DFT results

Crystal; Symmetry; Case; Theory; Result; lab value
Ni2AuInSb; P3m1; neutral Au vacancy, 45-atom cell; HSE06; density of states within about 0.4 eV of the Fermi energy 0.337 states/eV per atom; -
monoclinic NaSO2Br; P2_1/m, #11; -; DD-r²SCANH; "computed maximum gap around the Fermi energy 3.445 eV; computed electronic gap between occupied and empty levels 3.445 eV"; -
hexagonal Ba4SrGaAl5; P-6m2, #187; neutral vacant Al site (6-fold site), 33-atom cell, chemical potentials of the pure elements; r²SCAN+D4; formation enthalpy 1.43 eV; -
cubic Ba2HfMoO6; Fm-3m, #225; Cs incorporated on the Ba sublattice, site fraction 1/8; GGA-PBEsol; "density of states within about 0.4 eV of the Fermi energy 0.434 states/eV per atom; total spin moment per cell 0.000 μ_B; maximum spin magnetic moment on a single atom 0.000 μ_B"; -
tetragonal LaZnPO (100); P4/nmm, #129; t_film = 6.0 Å; r²SCAN; EA 2.95 eV; -
trigonal CoNi; P-3m1, #164; -; LDA; total magnetic moment per atom 1.16 μB per atom; Co0.5Ni0.5 (alloy, fcc, Fm-3m): saturation moment per atom 1.173 μB (298 K)
tetragonal Y5PtSe4 (100); I4/mmm, #139; t_film = 8.0 Å; r²SCAN; specific surface energy 1.10 J/m^2; -
cubic Ta3Mo5; Im-3m, #229; neutral H interstitial defect, 32-atom supercell; r²SCAN; density of states within about 0.4 eV of the Fermi energy 0.527 states/eV per atom; -